Bi2FeO6 (P321, trigonal) by r2SCAN+U -> energy of formation -1.23 eV/atom
Al3GeIrSiY3 (P-6, hexagonal) by DFT (r2SCAN) -> resistivity times mean free path along worst axis 40.9 ×10⁻¹⁶ Ω m²
GeNO2 (Pm, monoclinic) by r2SCAN+rVV10 -> mean Bader basin volume (Ge) 7.7 Å³, mean Bader basin volume (O) 16.2 Å³, mean Bader basin volume (N) 16.3 Å³
CeCl6Pt (C2/m, monoclinic) by hybrid DFT (HSE06) -> calculated least direct gap 1.99 eV, calculated band gap with spin-orbit coupling 1.69 eV, calculated least direct gap with spin-orbit coupling 1.69 eV